crystal & symmetry & case & theory & remark & result & measured \\
\hline
Mn5Fe5Si6 & Amm2, #38 & no spin & r2SCAN & - & formation enthalpy -0.05 eV/atom & - \\
La3Ni4Ga2 & C2/m, #12 & - & r2SCAN+rVV10 & - & calculated band-gap energy 0.00 eV & - \\
RaSe2S & P-421m & - & r2SCAN+rVV10 & - & volume per atom 29.2 Å³ per atom & - \\
HgNb2O6 & Pbcn, #60 & - & HSE06 & - & calculated band-gap energy 4.31 eV & - \\
NaLiS & P4/nmm & no spin & r2SCAN & - & volume per atom 17.4 Å³ per atom & - \\
NaPrSe2 & R-3m & - & r2SCAN & - & volume per atom 27.8 Å³ per atom & - \\
(NH4)8(TeBr5F)(TeBr6)3 & P4mm, #99 & - & HSE06+D3 & - & calculated band-gap energy 2.33 eV & - \\
Sr2Ag6In & P-3m1, #164 & - & r2SCAN & - & volume per atom 23.2 Å³ per atom & - \\
Mg2GaSbO6 & R3, #146 & - & r2SCAN & - & formation enthalpy -2.32 eV/atom & - \\
BaCdSe2 & Pnma, #62 & (112) surface & r2SCAN+rVV10 & - & surface formation energy 0.66 J/m2 & - \\
Fe2Co5Si & Pbam, #55 & (041) surface & r2SCAN & - & E_vac − EF 4.89 eV & - \\
thallium bismuth telluride & R-3m, #166 & start: r²SCAN & G₀W₀@r2SCAN & - & lowest direct QP gap from one-shot GW starting from r2SCAN 0.78 eV; difference between the direct and fundamental band gaps (G0W0 from r2SCAN) 0.00 eV & - \\
BaGe3O4 & P-62c & (10-10) surface & r2SCAN & - & surface formation energy 0.31 J/m2 & - \\
Mn2FeCoP2 & Pmc21, #26 & (012) surface & r2SCAN & - & surface formation energy 1.82 J/m2 & - \\
AuAsSe & Pnma, #62 & - & r2SCAN+rVV10 & - & net magnetic moment μ 0.00 μB/atom & - \\
antiperovskite Ca3TlN & - & (111) surface & r2SCAN+rVV10 & - & E_vac − EF 3.47 eV & - \\
CaNb2O4 & Pbcm, #57 & - & r2SCAN & no self-trapped carrier was found & hole self-trapping energy 0.00 eV & - \\
CuSi8As8S7 & P1, #1 & - & r2SCAN+rVV10 & - & volume per atom 22.1 Å³ per atom & - \\
Sr3Ni4As4 & Immm, #71 & - & r2SCAN+rVV10 & - & net magnetic moment μ 0.00 μB/atom & - \\
Mg2Ga2Se4S & P-3m1, #164 & - & HSE06+D3 & - & calculated smallest direct gap 1.77 eV; calculated electronic band gap Eg with SOC included 1.63 eV; ρ_calc 4.57 g/cm3; decomposition energy ΔEd (compound minus competing phases) 22 meV atom⁻¹ & - \\
Ba3Zr2O7 & I4/mmm, #139 & - & HSE06 & - & calculated band-gap energy 4.69 eV & - \\
Sb4Te3Se3 & Cm & start: HSE06 & GW (G₀W₀@HSE06) & - & calculated band-gap energy 0.36 eV & Sb2Se1.5Te1.5 (alloy): optical gap = 0.09 eV (optical properties) \\
alpha-manganese orthogermanate & - & - & r2SCAN & - & net magnetic moment μ 0.00 μB/atom & - \\
Rh5Ga2Ge & Pbam, #55 & - & r2SCAN & - & formation enthalpy -0.56 eV/atom & - \\